Simulation summary

Crystal  Space group  System  experiment  Method  Result
Ga2Al3P2Sb3  R3m  pressurized to 6 GPa  -  DD-RSH-CAM  calculated minimum vertical band gap 1.109 eV
K2AgNbO4  I-4  -  -  hybrid DFT (HSE06)  calculated minimum vertical band gap 4.411 eV
Ba2SeH2  P-3m1  pressurized to 4 GPa  -  r2SCAN+D4  calculated minimum vertical band gap 2.406 eV
SbSeBr  P3m1  on the lattice of SbSeCl  -  HSE06+D3(BJ)  calculated minimum vertical band gap 1.070 eV
ordered Ge0.25Si0.75  P3m1  -2.4% biaxial strain parallel to (0001)  -  ωB97X  calculated minimum vertical band gap 6.120 eV
In4GaPAs4  Imm2  -0.8% axial strain in the [010] direction  -  hybrid DFT (HSE06)  calculated minimum vertical band gap 0.627 eV; strain energy E_s 0.486 meV/atom; σ_uniaxial (tensile > 0) -0.730 GPa
Rb2Li2CaZnSe4  C222  +1.12% shear strain between [010] and [001]  -  hybrid DFT (HSE06)  calculated minimum vertical band gap 3.309 eV
stannite-type Ag2ZnSnS4  -  (110)-plane biaxial strain: +1%, cell clamped out of plane  -  hybrid DFT (HSE06)  calculated minimum vertical band gap 1.367 eV; strain energy E_s 1.928 meV/atom; avg. in-plane stress (+ = tension) 1.300 GPa
Rb4Au4Se2TeS  Imm2  -  -  DFT (LDA)  calculated minimum vertical band gap 1.858 eV
Sb2S3  P21/c  -0.8% biaxial strain parallel to (010)  unstrained Sb2S3 (Pnma): smallest direct gap = 1.72 eV (single crystal, optical absorption)  HISS+SOC  calculated minimum vertical band gap 2.520 eV
MgAl2O4  Imma  lattice fixed to that of MgGa2O4  -  MN12-SX  calculated minimum vertical band gap 6.228 eV
1T-SnSe2  P-3m1  +3% axial strain in the [11-20] direction  unstrained SnSe2 (CdI2 type, P-3m1): smallest direct gap = 1.97 eV (single crystal, 77 K, allowed direct transitions, optical absorption edge)  TASK  calculated minimum vertical band gap 1.865 eV